Simulation summary

Task: estimate the HSE06 with spin–orbit coupling result for electrons in Sn4GeTe5 (space group I4).
Answer: largest ratio of power factor to scattering time at room temperature 22 ×10¹⁰ W/(m K² s), largest ratio of power factor to scattering time at 600 K 81 ×10¹⁰ W/(m K² s) and largest ratio of power factor to scattering time at 900 K 160 ×10¹⁰ W/(m K² s)